Simulation summary

Task: estimate the WC result for GeTi2SnO8 (R3m) (remark: doubtful: it includes the strain energy of another functional's geometry).
Answer: excess enthalpy over a mechanical mixture of R3m GeTi3O8 and R3m GeSn3O8 -19.11 meV/atom